Calculated properties

1. Ta<sub>4</sub>Nb<sub>3</sub>N<sub>7</sub> (P-6m2, hexagonal), O substitutional on N (O<sub>N</sub>) (site 3 of 4), 3.57% O doping: r2SCAN lattice constant a 2.942 Å, lattice constant c 20.20 Å, mean distance from the doped site to its 6 nearest neighbours 2.254 Å, change in volume per atom 0.067 %
2. Nb2Pt3S8Se2 (P-3m1), neutral S-on-Nb antisite, 45-atom cell: r²SCAN+D3(BJ) (remark: doubtful: the cells may differ in a second way, such as a distortion that only some of them made, so their differences needn't come from the stated change) density of states within about 0.4 eV of the Fermi level 0.204 states/eV per atom
3. VNi (Pnma, orthorhombic), Ta substitutional on vanadium (Ta<sub>V</sub>) (10-fold site), 1 in every 16 substituted: HSE06 substitution energy -0.18 eV
4. Ga<sub>6</sub>Te<sub>5</sub>Se, ultrathin sheet: HISS computed widest gap near the Fermi level 2.471 eV, computed gap between filled and empty levels 2.471 eV